First-principles data

Formula	Space group	System	Functional	Remark	Result
InGaSe3	P63/mmc, #194	-	MACE-MPA-0 (machine-learned potential)	-	C44 19.32 GPa; Poisson's ratio (Hill) 0.411
SrPbSnO4	Cmcm, #63	constrained to the SrCaSnO4 lattice	DFT-r2SCAN	-	computed minimum direct band gap 3.526 eV
Ba2PtCu	P21/m, #11	-	SCAN	doubtful: it includes the strain energy of another functional's geometry	total-energy difference E − E_R3m 15.92 meV/atom
CTe2	Pbcn	+2.4% biaxial strain in the (001) plane	r²SCAN+D3(BJ)	-	computed band gap Eg 1.21 eV